Calculated properties

α-Ta2C (space group P-3m1), P = 6 GPa / DFT (PBEsol) / density of states within about 0.2 eV of the Fermi level: 0.238 states/eV per atom / shear modulus (Hill average): 158.1 GPa / Young's modulus (Hill average): 403.1 GPa / elastic constant C11: 529.3 GPa / elastic constant C12: 187.4 GPa / elastic constant C13: 170.5 GPa
rock-salt SrSe (space group Fm-3m) / DFT (PBEsol) / longitudinal speed of sound in a polycrystal: 4.264 km/s / transverse speed of sound in a polycrystal: 2.508 km/s / elastic Debye temperature: 267.2 K
ordered NaBr0.5Cl0.5 (space group P4/mmm) / DFT (PBE) / bulk modulus: 21 GPa
SnHfO4 (space group I41/amd) / DFT (r2SCAN) / volume: 12.9 Å³/atom